Calculated properties

At the r²SCAN+rVV10 level, initially bare Mo(110), after adsorbing 4.8 S per nm² (0.84 nm² cell) (remark: from a provisional projection) shows an initial mean ICOHP of intact Mo–Mo backbonds, surface Mo later bonded to 1 added S of -2.27 eV and a mean ICOHP per intact Mo–Mo back bond in the modified surface, surface Mo carrying 1 added S of -2.12 eV.